Calculated properties

At the DFT-r2SCAN level, Cu3MoO3F3 in R3 shows a field gradient Vzz (Mo) of 5.07 ×10²¹ V/m², a field gradient's asymmetry (Mo) of 0.00, a quadrupole coupling size (Mo) of 2.70 MHz, a highest NQR line (Mo) of 0.810 MHz, a field gradient Vzz (O) of -1.96 ×10²¹ V/m² and a field gradient's asymmetry (O) of 0.65.